SevenNet-l3i5 (machine-learned potential) gives Sn4SiGe5 [#44] a mean atomic volume of 27.5 Å^3/atom.
WC predicts that MgCd4SSe4 [#44] has a mean atomic volume of 27.3 Å^3/atom.
DFT (r2SCAN) gives Au2Al [P-62m] a mean atomic volume of 16.6 Å^3/atom.
r2SCAN-L predicts that HfCuGa2 [#123] has a mean atomic volume of 15.7 Å^3/atom.
DFT (r2SCAN) predicts that Ca4N2ClI [R-3m] (-2.4% biaxial strain in the (11-20) plane) has a mean atomic volume of 20.1 Å^3/atom.
DFT (r2SCAN) predicts that Hg2MnZnS2Se2 [#1] (under biaxial strain of +1.5% in the (001) plane) has a mean atomic volume of 25.2 Å^3/atom.
DFT (LDA) predicts that CaBaTi2O6 [#38] has a mean atomic volume of 12.0 Å^3/atom.
DFT (r2SCAN) predicts that In4BSb5 [R3m] has a mean atomic volume of 31.9 Å^3/atom.